Computed values

HSEsol gives Pt10PbGeP2 (space group #139) (remark: doubtful: the cell and its end members may not have kept one structure) a ΔH_mix relative to Pt5PbP (P4/mmm) and Pt5GeP (P4/mmm) of 12.10 meV atom⁻¹.